Calculated properties

r²SCAN+rVV10 gives the reaction Ru(acac)2(CO)2 → RuC12H14O6* (in which the surface's Si-N bond parts; Ru(acac)2(CO)2 = bis(acetylacetonato)dicarbonylruthenium) on amorphous Si3N4 with 4.3 NH2 and 4.3 NH per nm² (2.33 nm² cell) (remark: one patch of a glass that a learned potential made; the slab has a lower form) a Bader charge on the reacting Si atom in the transition state of 3.13 e, a Bader charge on the reacting N atom in the transition state of -1.66 e, a Bader charge on the reacting C atom in the transition state of 0.86 e and a Bader charge on the reacting O atom in the transition state of -1.15 e.
r²SCAN+rVV10 predicts that the reaction Ru(EtCp)2 → RuC14H17* + H* (Ru(EtCp)2 = bis(ethylcyclopentadienyl)ruthenium) at a full inhibitor layer of aniline (bound by aniline → C6H6N* + H*; 1.4 per nm²) on dried amorphous SiO2 with 1.4 × 10¹⁴ free OH/cm² and strained, exposed surface Si (1.45 nm² supercell) (remark: one patch of a glass that a learned potential made; the slab has a lower form) has a Bader charge on the reacting Si atom in the transition state of 3.29 e, a Bader charge on the reacting O atom in the transition state of -1.58 e, a Bader charge on the reacting C atom in the transition state of -0.55 e and a Bader charge on the reacting H atom in the transition state of 0.31 e.
r²SCAN+rVV10 gives the reaction MoO2Cl2 → MoOCl2* + O* at a full inhibitor layer of aniline (bound by aniline → C6H6N* + H*; 2.7 per nm²), less one molecule per cell, on bare Pnma-NiSi(010) (b < a, c) (1.13 nm² supercell) (remark: the slab has a lower form) a Bader charge on the reacting Si atom in the transition state of 1.11 e, a Bader charge on the reacting Mo atom in the transition state of 1.63 e and a Bader charge on the reacting O atom in the transition state of -1.54 e.